DFT results

ordered ZnSn0.5Ge0.5P2 (space group I-4, #82); DD-r2SCANH with spin-orbit coupling; excess of the least direct gap over the band gap by DD-r2SCANH: 0.16 eV
ScMgB (space group P-3m1); r2SCAN meta-GGA; bulk modulus: 77 GPa